First-principles data

LAK gives lithium magnesium indium oxide (LiMg6InO8) in #123 (-0.75% biaxial strain in the (110) plane) (remark: doubtful: it includes the strain energy of another functional's geometry) an E(ε) − E(0) of -1.148 meV per atom. GFN1-xTB (tight binding) gives ordered Sn0.2Si0.8C in #156 (+1% biaxial strain in the (11-20) plane) an E(ε) − E(0) of 3.146 meV per atom and an average in-plane stress (tensile positive) of 4.275 GPa. MACE-MPA-0 (machine-learned potential) predicts that intermetallic Fe3Co2Ni in #123 (-1% biaxial strain in the (100) plane) has an E(ε) − E(0) of 1.199 meV per atom and an average in-plane stress (tensile positive) of -1.575 GPa. PET-OMat-S+D3(BJ) (machine-learned potential) predicts that ordered Sn0.5Ge0.5S2 in #10 (+6.75% shear strain between [010] and [001]) has an E(ε) − E(0) of 14.37 meV per atom and a shear stress σs of 3.220 GPa. GFN1-xTB (tight binding) predicts that hexagonal close-packed Rh (+2.4% uniaxial strain along [11-20], other dimensions held) has an E(ε) − E(0) of 7.451 meV per atom and a uniaxial stress (+ tensile, − compressive) of 5.857 GPa. PET-OMat-S (machine-learned potential) predicts that lonsdaleite Ge (+0.8% uniaxial strain along [11-20]) has an E(ε) − E(0) of 0.420 meV per atom and a uniaxial stress (+ tensile, − compressive) of 0.736 GPa. MACE-MPA-0+D3(BJ) (machine-learned potential) predicts that N4OSSi2Ti2 in #8 (-0.5% biaxial strain in the (001) plane) has an E(ε) − E(0) of 0.586 meV per atom and an average in-plane stress (tensile positive) of -1.465 GPa. DFT-PBEsol gives intermetallic Fe5Co4Ni in #166 (+1.5% biaxial strain in the (0001) plane) (remark: doubtful) an E(ε) − E(0) of 6.547 meV per atom.